Task: estimate the PBEsol on HSE06 geometries result for a Ca–Ca defect pair (Ca_{Al}–Ca_{Al}) in aluminum nitride (AlN) (charge +1, spin 3/2, about C1 symmetry, nucleus: Al with 4 N at 1.85 to 1.90 Å, 3.54 Å from the atom with the most spin) (remark: the ground state is unsure; the sign means little, as η is near 1).
Answer: ²⁷Al CQ 5.02 MHz